Computed values

DFT-PBEsol predicts that Pb2TiSnO6 (Pmm2) (remark: without LO-TO splitting) has a highest optical phonon frequency at Γ of 719 1/cm.